First-principles data

r2SCAN+rVV10 gives RhH3 (Immm) an average volume per atom of 6.7 Å³ per atom. DFT (r2SCAN) predicts that K3LiTe (P-6m2) has a r2SCAN resistivity of a square wire of width 8 nm at 300 K of 34.4 uOhm cm.